First-principles data

## α-quartz SiO2 in P3221, interstitial N, net spin 1 μB at charge -2 and 0 μB at charge -3, in a metastable form at charge -2
HISS results
remark: one charge is never the lowest (negative U); an unsure charge correction; one vibration describes it poorly; such values missed their lab check
Huang Rhys factor (charge -2, from the geometry of charge -3): 56
effective phonon energy (charge -2, along the -2/-3 configuration coordinate): 32 meV
Huang Rhys factor (charge -3, from the geometry of charge -2): 100
effective phonon energy (charge -3, along the -2/-3 configuration coordinate): 23 meV
emission width at 0 K (hole capture at charge -3): 0.56 eV